DFT results

TiMo$_{3}$Co$_{8}$ (#156) by PET-OMat-S (machine-learned potential) → bulk modulus B 189 GPa
V3MoN2 (P3m1) by PET-MAD-S 1.6 (machine-learned potential) → bulk modulus B 273 GPa
Ba$_{4}$PtTeI$_{2}$ (#10) by MACE-MPA-0 (machine-learned potential) → bulk modulus B 15 GPa
CdInBiTe (#160) by SevenNet-0+D3(BJ) (machine-learned potential) → bulk modulus B 39 GPa